Computed values

PBEsol gives a neutral Sb vacancy defect (VSb) in Ti6CSb2 (P-62m) (27-atom supercell) a density of states within about 0.4 eV of the Fermi level of 0.890 states/eV per atom.
PBEsol predicts that neutral S on the Te site (STe) (site 2 of 3) in ordered W0.5Mo0.5S1.25Te0.75 (P3m1) (48-atom supercell, elemental reference states) (remark: doubtful: it includes the strain energy of another functional's geometry) has a formation energy of -1.63 eV.